First-principles data

With DFT-r2SCAN, we obtain for TiNbGe2Sb2 [P4mm] a shear modulus of 89.5 GPa, a Young's modulus of 215 GPa, a Poisson ratio of 0.20, a density of 7.73 g/cm³, a hydrostatic bulk modulus of 119 GPa and a universal anisotropy index of 0.13.
Calculations on Sc3TaRu4 [I4/mmm] with DFT-r2SCAN yield a shear modulus of 87.5 GPa, a Young's modulus of 226 GPa, a Poisson ratio of 0.29, a density of 9.31 g/cm³, a hydrostatic bulk modulus of 183 GPa and a universal anisotropy index of 0.36.
Calculations on MgVTeO6 [P-31c] with DFT-r2SCAN yield a shear modulus of 69.1 GPa, a Young's modulus of 176 GPa, a Poisson ratio of 0.27, a density of 5.00 g/cm³, a hydrostatic bulk modulus of 120 GPa and a universal anisotropy index of 0.49.
Calculations on Ti2Ni2IrPdAl2 [P-4m2] with DFT-r2SCAN yield a shear modulus of 52.1 GPa, a Young's modulus of 143 GPa, a Poisson ratio of 0.37, a density of 8.59 g/cm³, a hydrostatic bulk modulus of 190 GPa and a universal anisotropy index of 4.7.
With DFT-r2SCAN, we obtain for EuSn3 [Pm-3m] a shear modulus of 30.6 GPa, a Young's modulus of 76.5 GPa, a Poisson ratio of 0.25, a density of 7.84 g/cm³, a hydrostatic bulk modulus of 51.0 GPa and a universal anisotropy index of 0.11.
Calculations on KBa4Sb3O [I4/mcm] with r2SCAN+rVV10 yield a shear modulus of 19.2 GPa, a Young's modulus of 47.3 GPa, a Poisson ratio of 0.23, a density of 4.98 g/cm³, a hydrostatic bulk modulus of 29.3 GPa and a universal anisotropy index of 0.07.
With DFT-r2SCAN, we obtain for Ba3In2Al2 [C2/m] a shear modulus of 17.6 GPa, a Young's modulus of 43.5 GPa, a Poisson ratio of 0.24, a density of 4.50 g/cm³, a hydrostatic bulk modulus of 27.3 GPa and a universal anisotropy index of 0.84.
With DFT-r2SCAN, we obtain for Mg5Zn6 [Cmmm] a shear modulus of 37.3 GPa, a Young's modulus of 92.6 GPa, a Poisson ratio of 0.24, a density of 4.45 g/cm³, a hydrostatic bulk modulus of 57.8 GPa and a universal anisotropy index of 0.79.
Calculations on K3NpO4(OH)2 [Pccn] with DFT-r2SCAN yield a shear modulus of 18.6 GPa, a Young's modulus of 47.6 GPa, a Poisson ratio of 0.28, a density of 4.18 g/cm³, a hydrostatic bulk modulus of 35.4 GPa and a universal anisotropy index of 0.39.
With DFT-r2SCAN, we obtain for Y2CuS4 [P21/c] a shear modulus of 25.8 GPa, a Young's modulus of 68.4 GPa, a Poisson ratio of 0.33, a density of 4.43 g/cm³, a hydrostatic bulk modulus of 59.4 GPa and a universal anisotropy index of 1.7.
Calculations on HfZrGa2 [I41md] with DFT-r2SCAN yield a shear modulus of 85.0 GPa, a Young's modulus of 209 GPa, a Poisson ratio of 0.23, a density of 9.03 g/cm³, a hydrostatic bulk modulus of 128 GPa and a universal anisotropy index of 0.51.
Calculations on LaPt2Al3 [P6/mmm] with DFT-r2SCAN yield a shear modulus of 59.1 GPa, a Young's modulus of 154 GPa, a Poisson ratio of 0.30, a density of 9.09 g/cm³, a hydrostatic bulk modulus of 128 GPa and a universal anisotropy index of 0.06.
With r2SCAN+rVV10, we obtain for Sn3GeTe4 [P4/mmm] a shear modulus of 34.1 GPa, a Young's modulus of 82.7 GPa, a Poisson ratio of 0.21, a density of 6.42 g/cm³, a hydrostatic bulk modulus of 48.2 GPa and a universal anisotropy index of 2.2.
With r2SCAN+rVV10, we obtain for La6GeSb2Te3 [C2/m] a shear modulus of 32.8 GPa, a Young's modulus of 82.9 GPa, a Poisson ratio of 0.26, a density of 6.29 g/cm³, a hydrostatic bulk modulus of 58.6 GPa and a universal anisotropy index of 1.8.
With DFT-r2SCAN, we obtain for Hf5Zn4In [P4/mmm] a shear modulus of 44.2 GPa, a Young's modulus of 118 GPa, a Poisson ratio of 0.34, a density of 11.5 g/cm³, a hydrostatic bulk modulus of 120 GPa and a universal anisotropy index of 3.6.
With DFT-r2SCAN, we obtain for Sm3SbO3 [C2/m] a shear modulus of 43.9 GPa, a Young's modulus of 115 GPa, a Poisson ratio of 0.31, a density of 7.37 g/cm³, a hydrostatic bulk modulus of 99.4 GPa and a universal anisotropy index of 0.11.
Calculations on Ti2Sn [P63/mmc] with DFT-r2SCAN yield a shear modulus of 67.0 GPa, a Young's modulus of 170 GPa, a Poisson ratio of 0.27, a density of 6.52 g/cm³, a hydrostatic bulk modulus of 122 GPa and a universal anisotropy index of 0.36.
Calculations on LiSr4B3N6 [Im-3m] with DFT-r2SCAN yield a shear modulus of 42.8 GPa, a Young's modulus of 109 GPa, a Poisson ratio of 0.27, a density of 3.81 g/cm³, a hydrostatic bulk modulus of 79.4 GPa and a universal anisotropy index of 0.00. Experimentally, LiSr4B3N6 (Im-3m) has a density of 3.797 g/cm³ (cubic, X-ray density).
With DFT-r2SCAN, we obtain for Ag8Zn2In [C2/m] a shear modulus of 26.1 GPa, a Young's modulus of 71.9 GPa, a Poisson ratio of 0.38, a density of 9.79 g/cm³, a hydrostatic bulk modulus of 98.7 GPa and a universal anisotropy index of 3.1.
With DFT-r2SCAN, we obtain for PdGe2 [Fm-3m] a shear modulus of 8.9 GPa, a Young's modulus of 26.0 GPa, a Poisson ratio of 0.46, a density of 7.69 g/cm³, a hydrostatic bulk modulus of 111 GPa and a universal anisotropy index of 0.25.
With DFT-r2SCAN, we obtain for Mg2InAlF8 [C2/m] a shear modulus of 27.1 GPa, a Young's modulus of 65.4 GPa, a Poisson ratio of 0.21, a density of 3.48 g/cm³, a hydrostatic bulk modulus of 30.3 GPa and a universal anisotropy index of 1.5.
With r2SCAN+U, we obtain for SrV2(P2O7)2 [P-1] a shear modulus of 39.7 GPa, a Young's modulus of 101 GPa, a Poisson ratio of 0.27, a density of 3.44 g/cm³, a hydrostatic bulk modulus of 61.6 GPa and a universal anisotropy index of 2.4.
Calculations on Cu4MnSi2S7 [C2] with DFT-r2SCAN yield a shear modulus of 34.6 GPa, a Young's modulus of 91.3 GPa, a Poisson ratio of 0.32, a density of 3.90 g/cm³, a hydrostatic bulk modulus of 84.9 GPa and a universal anisotropy index of 0.73.
With DFT-r2SCAN, we obtain for TiPd4Au4 [I4/mmm] a shear modulus of 51.7 GPa, a Young's modulus of 141 GPa, a Poisson ratio of 0.36, a density of 14.5 g/cm³, a hydrostatic bulk modulus of 169 GPa and a universal anisotropy index of 0.76.